Calculated properties

With r2SCAN, we obtain for the Σ9 (7 7 10)/(-1 -1 14)[1-10] asymmetric tilt grain boundary in bcc Mo a largest interstitial site radius, taken to the nearest atomic centre rather than the atom's surface of 2.21 angstrom.